Calculated properties

- tungsten tin sulfide WSnS4 (space group P-6m2, hexagonal), (0001) plane strained biaxially by -1.2%: PBE+D3(BJ) strain perpendicular to the (0001) plane 0.397 %
- magnesium mercury zinc sulfide MgHgZn2S4 (space group P3m1, trigonal), (0001) plane strained biaxially by +2.4%: DFT (PBE) strain perpendicular to the (0001) plane -1.671 %
- WNbSe3Te (space group P3m1, trigonal), (0001) plane strained biaxially by -1%: rev-vdW-DF2 strain perpendicular to the (0001) plane 0.417 %
- SnGeSTe (space group R3m, rhombohedral), (0001) plane strained biaxially by -3.6%: DFT (PBEsol) strain perpendicular to the (0001) plane 4.300 %
- SbVAs2F2 (space group P-6m2, hexagonal), (0001) plane strained biaxially by -3%: PBE+D3(BJ) strain perpendicular to the (0001) plane 0.993 %
- MoWSe2Te2 (space group P3m1, trigonal), (0001) plane strained biaxially by -2%: rev-vdW-DF2 strain perpendicular to the (0001) plane 0.989 %
- tungsten molybdenum selenide WMoSe4 (space group P-3m1, trigonal), (0001) plane strained biaxially by +3%: PBE+D3(BJ) strain perpendicular to the (0001) plane -1.137 %
- manganese tin nitride Mn3SnN (space group R-3m, rhombohedral), (0001) plane strained biaxially by +1.6%: DFT (PBE) strain perpendicular to the (0001) plane -0.825 %
- hexagonal CdTe, (0001) plane strained biaxially by +0.5%: DFT (PBEsol) strain perpendicular to the (0001) plane -0.375 %
- Zn5Se2Te3 (space group R3m, rhombohedral), (0001) plane strained biaxially by -3.6%: DFT (PBEsol) strain perpendicular to the (0001) plane 2.408 %
- C14 Laves phase Fe2Ti (space group P6_3/mmc, hexagonal), (0001) plane strained biaxially by -1.6%: DFT (LDA) strain perpendicular to the (0001) plane 1.399 %
- anti-NiAs-type NbN, (0001) plane strained biaxially by +0.8%: DFT (PBEsol) strain perpendicular to the (0001) plane -0.434 %